Calculated properties

crystal & space group & case & method & result & lab value \\
\hline
ordered Ga$_{0.75}$In$_{0.25}$P & Cm, #8 & - & PBE & length of lattice vector a 6.876 angstrom; b 3.972 angstrom; unit cell dimension c 13.21 angstrom; density 4.186 g/cc; mean nearest-neighbour distance 2.401 angstrom; mean separation ⟨d⟩ between indium and its 4 closest neighbors 2.518 angstrom & - \\
Zr2Co6Cu6P7 & Pm & - & PBE & length of lattice vector a 9.155 angstrom; b 3.583 angstrom; unit cell dimension c 9.181 angstrom; lattice angle β of the conventional cell 119.7 degrees & - \\
altaite (PbTe) & - & (001) surface, 9.8 Å film & PET-OMat-S (machine-learned potential) & specific surface energy 0.17 J m-2 & - \\
Ga2 Ge1 Mg1 N4 & I-4, #82 & Sc at the Ga position (ScGa) (site 2 of 2), 1 in 10 & r2SCAN & energy of substitution -1.88 eV & - \\
rhombohedral CsGeBr$_{3}$ & R3m, #160 & - & PBE & calculated energy band gap 1.47 eV & - \\
rutile TiO2 & P42/mnm & Zr substituting for Ti, 1 in 8 & HSE03 & calculated maximum gap around the Fermi energy 3.208 eV; calculated occupied-unoccupied gap 3.208 eV & undoped TiO2 (rutile, P42/mnm): band gap 3.0 eV \\
Cd1 O3 Zn2 & Cmc2$_{1}$, #36 & - & PBE & density 5.877 g/cc; mean nearest-neighbour distance 2.030 angstrom; length of lattice vector a 3.373 angstrom; b 17.80 angstrom; unit cell dimension c 5.483 angstrom; mean separation ⟨d⟩ between cadmium and its 4 closest neighbors 2.221 angstrom & - \\
C4 Pb1 Si3 & P-43m, #215 & - & PBEsol & length of lattice vector a 4.573 angstrom; density 5.896 g/cc; mean nearest-neighbour distance 1.956 angstrom; mean separation ⟨d⟩ between lead and its 4 closest neighbors 2.169 angstrom & - \\